Computed values

We ran PBEsol on V_B× (site 1 of 3) in Al2 B3 Ga2 P7 (space group Cm, No. 8) (supercell of 42 atoms) (remark: doubtful: the moment doesn't fit the electron count, so bands are partly filled on this k-mesh) and found that its net spin magnetisation per cell is 0.501 μ_B and its largest atomic spin magnetic moment is 0.072 μ_B.

We ran BLYP on a neutral Te-on-Cd antisite (site 2 of 4) in Cd4Hg2S3Te3 (space group P1) (24-atom cell) (remark: doubtful) and found that its net spin magnetisation per cell is 0.215 μ_B and its largest atomic spin magnetic moment is 0.086 μ_B.

When a neutral O vacancy (site 2 of 2) in MgV2ZrO6 (space group R3) (40-atom cell) is calculated with r²SCAN, the net spin magnetisation per cell is 16 μ_B and the largest atomic spin magnetic moment is 1.743 μ_B.

We ran LAK on V_Sb× (site 3 of 3) in Al1 Ga6 Sb7 (space group R3, No. 146) (supercell of 28 atoms) (remark: doubtful) and found that its net spin magnetisation per cell is 1 μ_B.